DFT results

DFT-PBEsol gives trigonal HgCd<sub>2</sub>S<sub>2</sub>Se (P3m1) a lowest optical phonon at the zone centre (negative if imaginary) of 21.96 cm⁻¹.
PET-OMAD-S (machine-learned potential) predicts that trigonal TaNbN (P3m1) has a lowest optical phonon at the zone centre (negative if imaginary) of 103.2 cm⁻¹.
DFT-PBE predicts that wurtzite GaN (P63mc) has a lowest optical phonon at the zone centre (negative if imaginary) of 136.0 cm⁻¹ and a mean electronic relative permittivity of 5.972. In the lab, it shows an electronic permittivity of 5.5.
DFT-PBEsol gives ZrS2 (Fm-3m) a lowest optical phonon at the zone centre (negative if imaginary) of 154.7 cm⁻¹.
DFT-PBEsol predicts that α-NaH<sub>2</sub>N (+4.5% uniaxial strain along [001], other dimensions held) has a lowest optical phonon at the zone centre (negative if imaginary) of -40.25 cm⁻¹, a mean electronic relative permittivity of 2.594 and a long-wavelength refractive index (mean over directions) of 1.611.
PET-MAD-S 1.6 (machine-learned potential) predicts that tetragonal Sn<sub>3</sub>ZnS<sub>2</sub>Se<sub>2</sub> (I4/mmm) has a lowest optical phonon at the zone centre (negative if imaginary) of -86.20 cm⁻¹.
revPBE predicts that cubic TiTaRu<sub>2</sub> (Fm-3m) (at 12 GPa) has a lowest optical phonon at the zone centre (negative if imaginary) of 178.3 cm⁻¹.
PET-OMat-S (machine-learned potential) predicts that orthorhombic MgW (Cmmm) (-2% biaxial strain in the (010) plane) has a lowest optical phonon at the zone centre (negative if imaginary) of 102.2 cm⁻¹.
PET-OMAD-S (machine-learned potential) gives ZrO2 (Pca21) (+1% biaxial strain in the (001) plane, other dimensions held) a lowest optical phonon at the zone centre (negative if imaginary) of 127.1 cm⁻¹.
MACE-MPA-0 (machine-learned potential) predicts that cubic Ge<sub>5</sub>C<sub>3</sub> (P-43m) has a lowest optical phonon at the zone centre (negative if imaginary) of 118.2 cm⁻¹.
revPBE+D3 predicts that hexagonal LaCl<sub>3</sub> (P6<sub>3</sub>/m) (on the lattice of LaBr3) has a lowest optical phonon at the zone centre (negative if imaginary) of 58.51 cm⁻¹.
PET-OMAD-S (machine-learned potential) predicts that rhombohedral Cd<sub>5</sub>SSe<sub>2</sub>Te<sub>2</sub> (R3m) has a lowest optical phonon at the zone centre (negative if imaginary) of 22.52 cm⁻¹.
MACE-MPA-0 (machine-learned potential) gives wurtzite GaAs (+2% biaxial strain in the (10-10) plane, other dimensions held) a lowest optical phonon at the zone centre (negative if imaginary) of 59.00 cm⁻¹.
CHGNet 0.3.0 (machine-learned potential) gives rhombohedral Al<sub>4</sub>C<sub>3</sub> (+3% biaxial strain in the (0001) plane) a lowest optical phonon at the zone centre (negative if imaginary) of 87.38 cm⁻¹.
DFT (LDA) predicts that Rb2Ge2Cl3Br3 (P-4m2) has a lowest optical phonon at the zone centre (negative if imaginary) of -108.7 cm⁻¹.
DFT (LDA) predicts that γ-TiCu (P4/nmm) has a lowest optical phonon at the zone centre (negative if imaginary) of 194.8 cm⁻¹.